When an ordered monolayer of the amine C6H7N (R-NH2 → RNH2*, R = phenyl) on bare tetragonal SrTiO3(001), TiO2-ended is calculated with BEEF-vdW on rev-vdW-DF2 geometries (remark: not checked against measurements; a small difference, which magnifies errors), the reaction energy per added molecule (on going from 2.20 to 3.30 per nm², negative if favourable) is -0.8 eV. We ran PBEsol at r²SCAN's lattice on P substituting for Si neighboring B substituting for Ge in zinc-blende SiGe (an ordered alloy, charge 0, C3v symmetry, local vibrational mode: the 2nd highest of 5) and found that its harmonic wavenumber (64-site cell, one k-point) is 546 cm-1.